DFT results

(011) Pd4Te3Br4 surface (P-1) / HSE06, as a correction to r2SCAN+rVV10 / ionization potential from the HSE06 hybrid functional 6.52 eV / depth of the HSE06 conduction band minimum below the vacuum level 5.18 eV
(221) ZnCu2SiTeS3 surface (Cm) / HSE06, as a correction to r2SCAN+rVV10 (remark: from the mean of two faces 0.3 eV apart) / ionization potential from the HSE06 hybrid functional 5.68 eV / depth of the HSE06 conduction band minimum below the vacuum level 3.69 eV
(010) CdCu2SiSe4 surface (Pmn21) / HSE06, as a correction to r2SCAN+rVV10 / ionization potential from the HSE06 hybrid functional 5.55 eV / depth of the HSE06 conduction band minimum below the vacuum level 3.94 eV
Hg2TeI3 (P21/c), (10-2) surface / HSE06, as a correction to r2SCAN+rVV10 / ionization potential from the HSE06 hybrid functional 6.79 eV / depth of the HSE06 conduction band minimum below the vacuum level 4.24 eV
(001) Bi2WO10Te2 surface (C2/c) / HSE06, as a correction to r2SCAN+rVV10 / ionization potential from the HSE06 hybrid functional 7.25 eV / depth of the HSE06 conduction band minimum below the vacuum level 3.28 eV
CdInSbTe (R3m), (01-18) surface / HSE06, as a correction to r2SCAN+rVV10 / ionization potential from the HSE06 hybrid functional 5.13 eV / HSE06 electron affinity of the most stable surface 4.13 eV
(010) M'-TaGdO4 surface / HSE06, as a correction to r2SCAN+rVV10 / ionization potential from the HSE06 hybrid functional 8.53 eV / HSE06 electron affinity of the most stable surface 2.86 eV
(0001) alpha-Al2O3 surface (R-3c) / HSE06, as a correction to r2SCAN+rVV10 (remark: about 0.6 eV more on a face of like energy) / ionization potential from the HSE06 hybrid functional 7.39 eV / depth of the HSE06 conduction band minimum below the vacuum level -0.77 eV; vs measured: Al2O3 (amorphous): electron affinity 3 eV
(001) Lu2Ba3O6 surface (I4/mmm) / HSE06, as a correction to r2SCAN / ionization potential from the HSE06 hybrid functional 5.17 eV / depth of the HSE06 conduction band minimum below the vacuum level 1.30 eV
(11-20) Cr2PbTl2O8 surface (R-3m), against: GaAs / HSE06, as a correction to r2SCAN+rVV10 (remark: the crystal distorts in a learned potential) / ionization potential from the HSE06 hybrid functional 7.46 eV / depth of the HSE06 conduction band minimum below the vacuum level 4.53 eV
(121) orthorhombic perovskite ScYO3 surface / HSE06, as a correction to r2SCAN+rVV10 / ionization potential from the HSE06 hybrid functional 7.41 eV / HSE06 electron affinity of the most stable surface 1.08 eV
(010) TiMnSm2O6 surface (P21/c) / HSE06, as a correction to r2SCAN+U+rVV10 (remark: 4f levels left out) / ionization potential from the HSE06 hybrid functional 5.40 eV / HSE06 electron affinity of the most stable surface 2.35 eV